crystal  symmetry  functional  remark  relative energy vs. the I4̄ polymorph [meV atom⁻¹]
LiH₂N  P4̄2₁m, #113  SCAN  doubtful: it includes the strain energy of another functional's geometry  21.23
wurtzite-stannite CZTS  -  MACE-MPA-0 (machine-learned potential)  -  5.44